third transition state in the aqueous cleavage of the Si-N bond of Si(NH2)(OH)2-N(SiH3)2 (a cluster model of silicon nitride) by F⁻ with NH4⁺, 3 further explicit waters, etchant at 1 mol/L, its parts already together, associative path; at this point: H transfer | B3LYP-D4/C-PCM | length of the Si–N bond to the leaving group: 1.945 Å | magnitude of the imaginary wavenumber: 1138 1/cm
amorphous Ga2O3 containing an O_i defect | r2SCAN (remark: a learned potential made the glass; not checked against measurements; it may sooner change its charge at most sites; a lower hop is often missed) | standard deviation over sites of the lowest single-hop barrier (charge 0, the O-O bond passes to another pair of O): 0.24 eV